Within revTPSS, orthorhombic LaBiIn$_2$O$_6$ (Pmn2$_1$, #31) (remark: doubtful: it includes the strain energy of another functional's geometry) is found to have an E$_{mix}$ (ref. LaInO$_3$ and BiInO$_3$, both Pnma) of 2.948 meV per atom.